Simulation summary

r2SCAN+SOC run on V10Mo [C2/m], (001) surface, 5.6 Å film finished: work function Φ = 3.72 eV
HISS run on Mg5Rh4Ga2 [P-1, #2], (001) facet, 14.9 Å thick film finished: work function Φ = 4.32 eV
MS-B86bl run on Nb5Fe [Cmmm], (100) surface, 9.1 Å film (remark: doubtful) finished: work function Φ = 4.32 eV
DFT-HSE06 run on La4In2O [I4/mmm], (100) surface, 12.2 Å film finished: work function Φ = 2.67 eV